DFT results

formula  space group  system  method  remark  result  experiment
Sn5Au6  C2/c, No. 15  -  DFT (PBEsol)  -  theoretical density 12.14 g/cm³; nearest-neighbor distance averaged over all atoms 2.776 Å; unit-cell edge length a 11.96 Å; cell length b 7.705 Å; c-axis lattice parameter 10.67 Å; β angle of the conventional unit cell 98.86 deg  -
MgMn3Te4  P-43m  -  r2SCAN meta-GGA  not the ground state  hole conductivity effective mass (directional harmonic mean) 0.294 mₑ; highest spin moment of any atom 4.462 Bohr magnetons  -
Ta6HfP4  P-6m2, No. 187  -  HSE06 hybrid DFT  -  calculated band gap 0.00 eV  -
Ga4CdP4S  R3m, No. 160  biaxially strained by +1.5% in the (10-10) plane, cell otherwise fixed  HSE06 hybrid DFT  -  calculated smallest direct gap 2.130 eV; strain energy 5.097 meV/atom; mean biaxial stress (tension positive) 2.800 GPa  -
PbFe5  Cmmm, No. 65  -  PBEsol+DMFT  -  max. long-lived d moment (PM state) 2.212 Bohr magnetons; maximum instantaneous local moment of a d shell 2.558 Bohr magnetons  -
Au3Sr4Sb  I4/mmm, No. 139  ε_biax = -1% in the (001) plane  HSE12s+SOC  -  DOS within ~0.2 eV of E_F 0.433 states/eV per atom; strain energy 1.518 meV/atom; mean biaxial stress (tension positive) -0.839 GPa  -
Be3Hg2Se3Te2  Cm, No. 8  -1% uniaxial strain parallel to [010]  r2SCAN meta-GGA  -  calculated band gap 0.73 eV  -
Pd10VTi  C2/m, No. 12  -  DFT (PBEsol)  -  magnetic moment 0.05 μB per atom  -
SrSi2-type BaSi2  -  ε_biax = +0.75% in the (001) plane  r2SCAN meta-GGA  -  theoretical density 4.168 g/cm³; nearest-neighbor distance averaged over all atoms 2.765 Å; minimum distance from Si to its nearest neighbors 2.455 Å; largest Si–ligand distance in the first coordination shell 2.462 Å; strain component in the direction normal to (001) -0.597 %  unstrained BaSi2 (orthorhombic BaSi2 type, Pnma): density = 3.68 g/cm³
C5H4N2O3S2  P-1, No. 2  at p = 4 GPa  rVV10  doubtful: the cell isn't fully relaxed  hole conductivity effective mass (directional harmonic mean) 1.510 mₑ  -
Sr2SiCN4  C2/m  -1.6% biaxial strain in the (001) plane  DFT (PBEsol)  -  hole conductivity effective mass (directional harmonic mean) 1.175 mₑ; strain energy 2.248 meV/atom; mean biaxial stress (tension positive) -1.127 GPa  -
Nb2V2Si4As3P  I4mm  -  PET-OMat-S (machine-learned potential)  -  min. optical phonon freq. at Γ (imag. as negative) 131.9 1/cm  -
Bi3AsTe6  R3m, No. 160  -  r²SCAN+rVV10  -  average volume per atom 33.2 Å³/atom  -
C2H8CdI2N4Se2  P21/c, No. 14  -  SevenNet-l3i5+D3(BJ) (machine-learned potential)  without LO-TO splitting  maximum zone-center phonon frequency (no LO-TO splitting) 3470 1/cm  -
cubic Mn7SrO12  -  ε_biax = -2% in the (001) plane  r2SCAN meta-GGA  -  magnetic moment 1.35 μB per atom  -
CH7P7S4  Pc, No. 7  -  HSE06+D3(BJ)  -  calculated smallest direct gap 1.888 eV; hole conductivity effective mass (directional harmonic mean) 2.461 mₑ  -
AlGa2AsN2  C2221, No. 20  -  DFT (PBEsol)  doubtful  mean electronic dielectric constant ε_∞ 9.092; n_avg (long-wavelength limit, mean over directions) 3.015  -
ScNi2Pt2Au  Imm2  +0.8% biaxial strain in the (001) plane  DFT (PBEsol)  -  DOS within ~0.2 eV of E_F 0.834 states/eV per atom; strain energy 1.641 meV/atom; mean biaxial stress (tension positive) 2.259 GPa  -
Ga4Rh2Mn  P4/mmm, No. 123  -  DFT-LDA  -  DOS within ~0.4 eV of E_F 0.541 states/eV per atom; highest spin moment of any atom 2.071 Bohr magnetons  -
BeCd4S5  I-4  +2.25% biaxial strain in the (001) plane  B3PW91  -  calculated smallest direct gap 2.767 eV  -
L12 PtFe3  Pm-3m, No. 221  -  MVS  -  magnetic moment 2.33 μB per atom  saturation moment per atom = 2.24 μB (Cu3Au type, 0 K, ordered state)
Al2B4As3PSb2  Cm  -1.5% uniaxial strain along [010]  DFT (PBEsol)  -  average volume per atom 17.5 Å³/atom  -
ZnCuKO2  C2/m, No. 12  -  DFT (PBEsol)  -  enthalpy of formation -1.01 eV/atom  -
Ag2BaGeSe3S  Cm, No. 8  ε_biax = -1.5% in the (010) plane  r2SCAN meta-GGA  -  unit-cell edge length a 8.231 Å; cell length b 10.17 Å; c-axis lattice parameter 6.372 Å; theoretical density 5.626 g/cm³; nearest-neighbor distance averaged over all atoms 2.502 Å; minimum distance from Ag to its nearest neighbors 2.618 Å  -